Simulation summary

HSE06 hybrid DFT run on GaIn3NAs3 (space group R3m, rhombohedral) finished: E_form = 0.03 eV/atom
B3LYP run on ZnMgSeS (space group P1, triclinic), -2.4% (001) biaxial strain finished: computed Eg = 3.23 eV
CHGNet 0.3.0 (machine-learned potential) run on WC-type ZrTe (remark: doubtful: it relaxed to a cell whose proportions differ from the given one's by over 8%) finished: frequency of the lowest Γ-point optical mode (negative values denote imaginary frequencies) = 117.4 cm⁻¹
OFR2 run on Ni7Au (space group Fm-3m) finished: total magnetic moment per atom = 0.51 Bohr magnetons per atom